* Hf2TaS3Te3 (P3m1): EV93 DOS within ~0.2 eV of E_F 0.464 states/eV per atom
* Ti3Zr (Pmm2): optB88-vdW DOS within ~0.2 eV of E_F 1.226 states/eV per atom, ⟨v_F⟩ 2.243 10⁵ m/s
* Ni2AgAl3 (P4/mmm): r²SCAN+rVV10 DOS within ~0.2 eV of E_F 0.305 states/eV per atom, direction-averaged Drude plasma frequency 7.051 eV, Drude plasma frequency for light polarized in the basal plane 7.061 eV, Drude plasma energy ħω_p along the c axis 7.033 eV, direction-averaged ρλ 9.108 10⁻¹⁶ Ω m², bulk resistivity × MFP, basal plane 8.850 10⁻¹⁶ Ω m²
* yttrium platinum phosphide YPt3P (P4mm), ε_biax = -3% in the (001) plane, all other strains zero: r2SCAN DOS within ~0.2 eV of E_F 0.368 states/eV per atom, ΔE vs. the undeformed cell 43.09 meV atom⁻¹, direction-averaged in-plane stress σ_ip (positive for tension) -14.38 GPa
* AgInSn (Ima2): PBEsol DOS within ~0.2 eV of E_F 0.400 states/eV per atom, direction-averaged Drude plasma frequency 6.985 eV, direction-averaged ρλ 10.82 10⁻¹⁶ Ω m²
* ordered Hf0.5Zr0.5N (P-3m1): optB88-vdW DOS within ~0.2 eV of E_F 0.289 states/eV per atom
* In3AlN2SbP (Cm): r2SCAN DOS within ~0.2 eV of E_F 0.085 states/eV per atom
* palladium platinum nickel silicide PdPtNiSi3 (R3m): LDA DOS within ~0.2 eV of E_F 0.364 states/eV per atom
* η-Hf3N2, under an applied pressure of 4.5 GPa: r2SCAN DOS within ~0.2 eV of E_F 0.253 states/eV per atom
* Co-Cu-Ga compound CoCuGa2 (I-4m2): SCAN+rVV10 DOS within ~0.2 eV of E_F 0.334 states/eV per atom, ⟨v_F⟩ 5.234 10⁵ m/s
* V2CrFe (Fm-3m): r²SCAN+SOC DOS within ~0.2 eV of E_F 0.343 states/eV per atom
* Si2Te3 (R-3m): r2SCAN DOS within ~0.2 eV of E_F 0.440 states/eV per atom
* MnAu2Ga (Fm-3m), +1.2% uniaxial strain along [110]: WC DOS within ~0.2 eV of E_F 0.427 states/eV per atom, ⟨v_F⟩ 7.717 10⁵ m/s, spin polarization near the Fermi level -19.77 %, maximum site-projected spin moment 3.881 μB
* ordered Hf0.5Ti0.5Si (Amm2): optB88-vdW DOS within ~0.2 eV of E_F 0.315 states/eV per atom, ⟨v_F⟩ 3.602 10⁵ m/s
* AlSn3Cu2 (Fmm2): PBEsol DOS within ~0.2 eV of E_F 0.369 states/eV per atom
* IrO2 (P42/mnm): mBEEF DOS within ~0.2 eV of E_F 0.484 states/eV per atom
* Zr-Co-Sn compound Zr2Co2Sn (Cmmm): r2SCAN DOS within ~0.2 eV of E_F 0.752 states/eV per atom, G_VRH 52.93 GPa, Hill Young's modulus E_H 139.8 GPa, Hill-averaged Poisson ratio 0.320, aggregate compressional wave velocity V_P 5.008 km s⁻¹, shear sound speed (polycrystalline) 2.574 km s⁻¹
* AlB2 (P6/mmm), +2.4% uniaxial strain along [11-20], other dimensions held: HSE06 DOS within ~0.2 eV of E_F 0.107 states/eV per atom, ΔE vs. the undeformed cell 8.467 meV atom⁻¹, uniaxial tensile stress (negative in compression) 12.98 GPa
* Cd-Ga-Sn compound CdGaSn2 (P4/mmm): r²SCAN+D3(BJ) (remark: doubtful) DOS within ~0.2 eV of E_F 0.437 states/eV per atom, ⟨v_F⟩ 11.36 10⁵ m/s
* Mn-Ga compound MnGa (Cmcm): HSE06 DOS within ~0.2 eV of E_F 0.467 states/eV per atom, spin polarization near the Fermi level -39.95 %, maximum site-projected spin moment 4.076 μB
* Nb-Mo-Ni compound Nb2MoNi (P4/mmm): HSE06 DOS within ~0.2 eV of E_F 0.724 states/eV per atom, ⟨v_F⟩ 3.762 10⁵ m/s
* lanthanum copper antimonide LaCuSb (P6_3mc), keeping the LaPtSb lattice: N12 DOS within ~0.2 eV of E_F 0.820 states/eV per atom
* BaCoRhGe2 (I-4m2): PBEsol DOS within ~0.2 eV of E_F 0.338 states/eV per atom, G_VRH 43.39 GPa, Hill Young's modulus E_H 108.6 GPa, elastic stiffness coefficient c11 149.2 GPa, elastic stiffness coefficient c12 64.67 GPa, elastic stiffness coefficient c13 53.69 GPa
* Ca-Ni-Au compound Ca2Ni3Au (R-3m): v2-sregTM DOS within ~0.2 eV of E_F 0.826 states/eV per atom
* ordered Sn0.1Ge0.9 (I-4m2): vdW-DF-cx DOS within ~0.2 eV of E_F 0.053 states/eV per atom
* Hf-Ni compound HfNi5 (Cmmm): SCAN DOS within ~0.2 eV of E_F 1.024 states/eV per atom
* Sc-Zr-In compound ScZrIn (P6_3/mmc): rev-vdW-DF2 DOS within ~0.2 eV of E_F 1.444 states/eV per atom
* Ta4GaC2As (P-6m2), keeping the Ta4SnC2As lattice: r2SCAN DOS within ~0.2 eV of E_F 0.310 states/eV per atom
* TiPdNiSi (F-43m): AM05 DOS within ~0.2 eV of E_F 0.642 states/eV per atom, ⟨v_F⟩ 3.027 10⁵ m/s
* Zr2VSi2Ge (Cmmm): r2SCAN DOS within ~0.2 eV of E_F 0.635 states/eV per atom, spin polarization near the Fermi level 24.40 %, maximum site-projected spin moment 0.890 μB
* Ni3Co2Cu (P-3m1), on the lattice of Ti3Co2Cu: r2SCAN DOS within ~0.2 eV of E_F 1.312 states/eV per atom, spin polarization near the Fermi level -73.76 %, maximum site-projected spin moment 2.201 μB
* Ni-Cd compound Ni5Cd (P4/mmm): LDA DOS within ~0.2 eV of E_F 1.502 states/eV per atom, spin polarization near the Fermi level -67.98 %, maximum site-projected spin moment 0.660 μB